Computed values

Rb2I2BrCl (Cm), 1 + 1 superlattice by r2SCAN (remark: doubtful) => hole mass (harmonic mean over directions) 2.354 m_e
Ge2SbScSe5 (Cm) by optB88-vdW => formation energy -0.66 eV per atom
AuIn2Ni (P-3m1) by HSE06 => elastic Debye temperature 190.9 K
BiIn2LaO6 (Imm2) by SCAN (remark: doubtful) => hole mass (harmonic mean over directions) 3.750 m_e